When C on O's site next to N on O's site in monoclinic ZrO2 in P21/c is calculated with PBE0 (remark: a level of C_O–N_O may be missing), the (+5/+3) transition level above the valence band is 2.87 eV, the (+3/+2) triple donor level above the valence band is 3.37 eV, the (+2/+1) double donor level above the valence band is 3.60 eV and the (+1/-3) transition level above the valence band is 4.02 eV.
We ran HSE on hydrogen at an interstitial site next to chlorine replacing oxygen (H_i–Cl_O) in sapphire (Al2O3) and found that its total magnetization for charge state q = +2 is 0 μB and its total magnetization for charge state q = 0 is 0 μB.
When oxygen replacing nitrogen next to calcium replacing aluminum (O_N–Ca_Al) in AlN is calculated with HSE, the complex binding energy (Ca_Al⁰ + O_N⁺¹ ⇌ (Ca_Al-O_N)⁺¹, positive means attraction) is 0.94 eV and the complex binding energy (Ca_Al⁻¹ + O_N⁺¹ ⇌ (Ca_Al-O_N)⁰, positive means attraction) is 1.45 eV.
When the (1 1 0) TaMo2B2 surface in #127 (top layer B, then Mo2B2) is calculated with r²SCAN, the work function φ is 5.10 eV.
When nitrogen replacing oxygen (N_O) in tetragonal scheelite BiVO4 is calculated with r2SCAN with HSE06 band edges, the (+3/+2) triple donor level above the valence band is 0.98 eV and the (+3/+2) triple donor level below the conduction band is 2.31 eV.
When the (0 1 0) La6BO6N3 surface in #63 (top layer 2 O, then LaN, from the bulk band edges) is calculated with r²SCAN, the E_vac − E_VBM is 4.31 eV.
We ran r2SCAN+rVV10 on Li2(N2H4)(BH4)2 in #19 and found that its basal spacing of the crystal is 5.71 Å and its d_min (interlayer, atom to atom) is 2.16 Å.
When a dilute Mg impurity in TbAgPb in #186 is calculated with r²SCAN (remark: it replaces Tb), the solution enthalpy at the solid solubility limit is 0.44 eV and the volume difference relative to the pure host is -3.2 Å³ per solute atom.
We ran HSE on the (0 0 1) C20H12FeN8Pd surface in #2 (top layer 2 H, then N, from the bulk band edges) and found that its E_vac − E_CBM is 2.90 eV.
When the (001) surface of Cu2NiF5 in Cmcm (ending in Cu over F) is calculated with r²SCAN, the γ_surf is 0.30 J/m2.
When a random solid solution of ZnCdTe (50% Zn) in #186 is calculated with HSE, the calculated band gap is 1.89 eV.
We ran r2SCAN with HSE06 band edges on zirconium replacing lanthanum (Zr_La) in fergusonite LaNbO4 (remark: further charges may be stable) and found that its emission bandwidth at room temperature for hole capture by a center of charge 0 is 0.66 eV.
When the (110) surface of Sr3NF3 in Pm-3m (ending in half a plane of Sr2F2 over SrNF, from the bulk band edges) is calculated with HSE (remark: The ionisation energy lies outside the usual range, so it may be wrong), the E_vac − E_CBM is -0.50 eV.
When fluorine replacing sulfur (F_S) in IrS2 in #62 (Wyck. 4c, x/a = 0.49, y/b = 0.25, z/c = 0.72) is calculated with r2SCAN with HSE06 band edges, the (+1/0) donor level above the valence band is 0.79 eV, the (+1/0) donor level below the conduction band is 0.34 eV, the (0/-1) acceptor level above the valence band is 0.92 eV and the (0/-1) acceptor level below the conduction band is 0.21 eV.
When the (0 0 1) SrAg2TiS4 surface in #23 (top layer Ag, then 2 S, from the bulk band edges) is calculated with HSE, the E_vac − E_VBM is 5.09 eV.
We ran r2SCAN+rVV10 on the (1 0 0) ordered Ba0.5Sr0.5As3 surface in #8 (top layer a half layer of As, then 2 As and Ba) and found that its work function φ is 4.06 eV.